Computed values

Within GGA-PBEsol, Ge substituting for Ga in Zr5Ga2C3 in C2/m (1 in 6) (remark: doubtful: it relaxed to a cell whose proportions differ from the given one's by over 8%) is found to have a density of states within about 0.4 eV of the Fermi energy of 0.315 states/eV per atom.

Within r²SCAN, an AlNbO4(0 1 0) slab in C2/c, no. 15 (10.1 Å film) is found to have an EA of 4.0 eV.

a Pd2NiAu3Sn6(1 1 0) slab in C2/m, no. 12 (8.1 Å film) was studied in OFR2, where its density of states within about 0.2 eV of the Fermi energy equals 0.543 states/eV per atom.

Within rev-vdW-DF2, Zr2AuAl2 in C2/m, no. 12 is found to have a density of states within about 0.4 eV of the Fermi energy of 0.638 states/eV per atom.

Within GGA-PBEsol, a SrCa2Au(0 1 0) slab in Pnma, no. 62 (9.9 Å film) is found to have a density of states within about 0.2 eV of the Fermi energy of 0.973 states/eV per atom.

a La4AgIn(1 1 0) slab in P4/mmm, no. 123 (5.5 Å film) was studied in GGA-PBEsol, where its surface energy σ equals 0.8 J m⁻².

Within DFT-LDA, Cu2Bi5O12 in C2/m, no. 12 is found to have a density of states within about 0.4 eV of the Fermi energy of 0.622 states/eV per atom and a maximum spin magnetic moment on a single atom of 0.000 μ_B.

Within HSE, Mn2Co5 in C2/m, no. 12 is found to have a density of states within about 0.4 eV of the Fermi energy of 0.387 states/eV per atom, a degree of spin polarisation around E_F of -35.35 % and a maximum spin magnetic moment on a single atom of 3.319 μ_B.

NbAlF5 in C2/m was studied in r²SCAN, where its average volume per atom equals 13 Å³/atom.

Within SevenNet-l3i5 (machine-learned potential), LaFeCuAl5 in C2, no. 5 is found to have an average volume per atom of 17 Å³/atom.

The neutral V_Hf defect (site 2 of 3) in ordered HfSn0.5Ge0.5O4 in Pmmm, no. 47 (24-atom cell) was studied in DFT-LDA, where its M_tot per cell equals 3.923 μ_B and its maximum spin magnetic moment on a single atom equals 0.365 μ_B.

a Hf2CuSi4(0 0 1) slab in Cmcm, no. 63 (9.1 Å film) was studied in BEEF-vdW, where its calculated E_g equals 0.0 eV.